Formula; Space group; Case; Theory; Remark; Ionisation energy [eV]
M'-O4TaY(010) surface; -; 16.6-Å-thick slab; PBEsol; -; 7.6
AsBrMo; -; Se_Br center in a sheet, substituted fraction x = 1/12; HSEsol; doubtful; 6.4
BrCa2N(11-20) surface; R-3m; 3.7-Å-thick slab; PBE+D4; -; 2.9
CuLaOS(100) surface; P4/nmm; 7.9-Å-thick slab; PBEsol; -; 4.0
Ge(001) surface; -; 4.3 Å film with H-terminated surfaces; PBEsol; -; 5.4
Cd2IP(11-20) surface; P3m1; 8.7-Å-thick slab; PBE; -; 5.2
ordered Ge0.25Si0.75(100) surface; C2; 10.1 Å film with H-terminated surfaces; PBE; -; 4.2
BeTe(110) surface; F-43m; 9.9-Å-thick slab; PBEsol; -; 5.3
β-AlGaO3(100) surface; -; 10.4-Å-thick slab; HSE06@PBE; -; 8.1
ordered GaTe0.5Se0.5; R3m; ultrathin sheet, 3-layer slab; LDA; doubtful; 4.6
In2S3; R-3c; (0001) surface, 5.9 Å film; PBE+D3(BJ); -; 6.0
antifluorite Li2S(111) surface; -; 16.5-Å-thick slab; revPBE+D3(BJ); -; 4.6
InS2Se2Ta; Pm; ultrathin sheet, layer count 1; PBE+D3(BJ); doubtful; 5.6
MgTe; P6422; (10-10) surface, 14.2 Å film; MS2; -; 5.9
ZrO2; P42/nmc; (100) surface, 5.4 Å film; r2SCAN; -; 5.0
WS2; -; neutral S-on-W antisite in a sheet, 36-atom cell; LDA; -; 5.6